DFT results

compound	symmetry	system	functional	remark	result
non-crystalline InGaZnO4	-	O atom (bonded to 2 Ga and 1 Zn; 3.87 Å from the defect) at interstitial H (charge -1; as H on metal; nearest metals Zn at 1.7 Å, Zn at 1.7 Å, Ga at 2.8 Å, Zn at 3.4 Å and Ga at 3.5 Å)	HSE06 on r2SCAN geometries	such values missed their lab check; a learned potential made the glass; usually not the lowest form at this charge; includes a lasting rearrangement of the glass	¹⁷O quadrupole coupling constant (C_Q) 5.23 MHz
scandium-doped AlN, rocksalt phase, doping level 27.1% of cation sites	-	0 GPa, Al35Sc13N48 quasirandom supercell, single configuration	r2SCAN meta-GGA	-	a 4.186 angstrom
YCo2Si2	I4/mmm	-	PBEsol + Boltzmann transport	the same calculation in r2SCAN missed its lab check	a-axis electron mean free path at 295 K, ρλ/ρ_ph 9.22 nm; EMFP at 295 K, ∥ c (ρλ product / phonon-limited resistivity) 11.1 nm; current-weighted electron mean free path along the a axis at 295 K 10.6 nm; electron mean free path along [001], weighted by contribution to the current, at 295 K 11.9 nm
fluorinated β-Ga2O3(010), with 11.6 F per nm²	-	reaction Ga* + 3 F* + 3 H2O(g) → Ga vacancy + Ga(OH)3(g) + 3 HF(g) at a top Ga atom (originally bonded to 3 F and 2 O), 1.37 nm² cell	rev-vdW-DF2//r2SCAN+rVV10	r2SCAN+rVV10 missed its lab check on which materials etch; the surface is metastable, as it has a lower form	overall ΔE per removed atom 4.60 eV
SiHCl2 coadsorbed with a pre-existing N(CH3)2 adlayer (3.7 per nm²) on Si-terminated C54-TiSi2(111)	-	supercell area of 1.36 nm²	rev-vdW-DF2	the layer rearranges into a higher form than its reference, and a lower one may exist	Bader charge on the adsorbate (net) -0.58 e; adsorbate-induced work function change 0.70 eV; ω_max of the adsorbate (harmonic) 2119 cm-1
silicon carbide (SiC)	P63mc	Si vacancy at the Si core of the Frank partial of vacancy type, polytype 4H, Burgers vector b = 1/4[0001], line sense ⟨11-20⟩, fault lying in (0001), best core structure located, defects 12.3 Å apart along the core	r2SCAN meta-GGA	this method missed its lab check in Si; a neighbour fills the vacancy at the core or in the bulk	dislocation binding energy of the defect with charge +1, positive if attractive 3.63 eV; dislocation binding energy of the defect with charge +2, positive if attractive 3.50 eV; dislocation binding energy of the defect with charge 0, positive if attractive 4.05 eV; dislocation binding energy of the defect with charge -1, positive if attractive 3.61 eV; dislocation binding energy of the defect with charge -2, positive if attractive 3.89 eV
amorphous In-Ga-Zn oxide (In:Ga:Zn = 1:2:1)	-	O atom (bonded to 2 Ga and 1 Zn; to 1 In, 2 Ga and 1 Zn without the defect; 3.90 Å from the defect) at interstitial H (charge -1; as a hydroxyl; nearest metals Ga at 2.3 Å, In at 2.5 Å, Ga at 2.6 Å, In at 2.8 Å and Ga at 2.9 Å)	r2SCAN meta-GGA	such values missed their lab check; a learned potential made the glass; it may ionize in a larger cell; metals trap two of the electrons, and in HSE06 such forms are almost never as stable as charge +1; includes a lasting rearrangement of the glass	¹⁷O quadrupole coupling constant (C_Q) -3.58 MHz; EFG asymmetry parameter η 0.69
methylated amorphous SiO2 with 2.8 Si-CH3/nm² and 1.4 OH/nm² (model of SiOCH)	-	reaction O-[C3H9Si]* + AlEt3 → O-AlEt2* + [C3H9Si]Et (AlEt3 = triethylaluminium) at a full inhibitor layer of (dimethylamino)trimethylsilane (bound by SiMe3(NMe2) + H* → SiC3H9* + C2H7N; 0.7 per nm²), surface cell area 1.45 nm², p = 10 Pa	transition-state theory on ωB97M-V//r2SCAN+rVV10	not checked against measurements; one patch of a glass that a learned potential made; the slab may have a lower form; with estimated vibrations	log10 of the net rate per site in s⁻¹ at 150 °C, ignoring competing reactions -14.0; log10 of the net rate per site in s⁻¹ at 250 °C, ignoring competing reactions -12.2; log10 of the net rate per site in s⁻¹ at 350 °C, ignoring competing reactions -10.9
C	Fd-3m	interstitial N, charge +1, no free-carrier scattering, 1e20 defects/cm³	HSE06 (partly with r2SCAN force constants) + T-matrix and Boltzmann transport	the same calculation in r2SCAN missed its lab check on dopants that give free carriers; from a small supercell, whose images affect the defect strongly	lattice thermal conductivity suppression (1 − κ_L/κ_L,0) at room temperature 78 %; added lattice thermal resistivity Δ(1/κ_L) at room temperature 1.3 m K/kW
amorphous TiO2 with 4.1 OH per nm² plus the O-MoCl4* groups left by O-H* + MoCl5 → O-MoCl4* + HCl	-	H2 adsorbed, surface cell area 1.46 nm², p = 10 Pa	transition-state theory on r2SCAN+rVV10	not checked against measurements; one patch of a glass that a learned potential made	log10 of the equilibrium fractional coverage of the molecular (non-dissociated) precursor state at 250 °C, ignoring its reactions -7.8
tantalum nitride (TaN)	P-6m2	vacancy-mediated Ru diffusion, on the N sublattice, in a pair with one N vacancy	optB86b-vdW on r2SCAN geometries	not checked against measurements; activation energies built on it missed their lab check	migration energy in the (001) plane 3.81 eV; upper bound on the migration barrier for three-dimensional diffusion 4.90 eV; highest saddle-point energy for solute jumps, relative to the most stable solute–vacancy pair 1.69 eV
germanium-I	-	H–vacancy complex (H_{i}–V_{Ge}), spin state with total moment 1 μB for defect charge 0 and 0 μB for defect charge -1	DD-r2SCAN	the spin is unsure	(−/0) thermodynamic transition level above the valence band edge 0.16 eV; (−/0) thermodynamic transition level below the conduction band edge 0.54 eV
CH3NH(a) → CH3(a) + NH(a), CoAl(110), Al/Co termination	-	-	rev-vdW-DF2	not checked against measurements	energy change of the surface reaction, each species adsorbed on its own -0.65 eV
SiH3(NMe2) adsorbed on bare Al(111)	-	non-dissociative adsorption, θ = 0.91 nm⁻²	r2SCAN+rVV10	-	shortest bond length between an N atom of the adsorbate and an Al atom of the surface 2.21 angstrom; largest change in Si-N bond length on adsorption 0.081 angstrom; largest change in C-N bond length on adsorption 0.037 angstrom
vacuum-separated ZrO2 (101) slab containing 8 cation planes and constructed from the non-centrosymmetric orthorhombic structure (space group Pca2_1)	-	polar axis along c, clean surfaces	r2SCAN+rVV10	this method missed its lab check; it may have no barrier to the lower form; only metastable	relaxation of the metal-layer spacing d_7,8 compared with the bulk crystal (first layer on the positive side of the polarization) -12.2 %
Sr-Ge co-doped wurtzite GaN with 16.7% Sr and 16.7% Ge on the cation sites	-	0 GPa, Ga32Sr8Ge8N48 quasirandom supercell, single configuration	r2SCAN+rVV10	not checked against measurements; linear only in small fields	static dielectric constant in the c-plane, strain-clamped 11.57; ε_33^S (static) 16.17